DFT results

ZnO-In2O3-SiO2 glass (molar ratio 71.3:17:11.7)
functional: r²SCAN+rVV10
remark: a learned potential made the glass
gravimetric density: 5.678 g/cm3
elastic modulus: 95.6 GPa
average cation coordination: 4.56
mean bond length: 2.014 Å
formation energy: -1.81 eV/atom

SnO2-ZnO-Ga2O3 glass (molar ratio 75.1:19:5.8)
functional: r²SCAN+rVV10
remark: a learned potential made the glass
gravimetric density: 6.367 g/cm3
elastic modulus: 131 GPa
average cation coordination: 5.56
mean bond length: 2.049 Å
formation energy: -1.75 eV/atom

amorphous Bi50Te50 oxide
functional: r²SCAN with HSE06's shift
remark: a learned potential made the glass
computed Tauc band gap: 3.45 eV
refractive index (633 nm): 2.291

Zr0.47La0.28Al0.25O0.96N0.52 glass
functional: r²SCAN with HSE06's shift
remark: a learned potential made the glass
computed Tauc band gap: 3.45 eV
refractive index (633 nm): 2.273

Se42Ge34Ga24 glass
functional: r²SCAN
remark: a learned potential made the glass
low-frequency dielectric constant: 17.1

SnO2-In2O3-SiO2-HfO2 glass (molar ratio 64.7:15.6:13.9:5.8)
functional: r²SCAN with HSE06's shift
remark: a learned potential made the glass
refractive index (633 nm): 2.019

amorphous Si52Al28B20 oxide
functional: r²SCAN
remark: a learned potential made the glass
low-frequency dielectric constant: 4.83

In2O3-Ga2O3-ZnO glass (29.7 mol% In2O3 and 26.6 mol% Ga2O3, balance ZnO)
functional: r²SCAN
remark: a learned potential made the glass
low-frequency dielectric constant: 13.9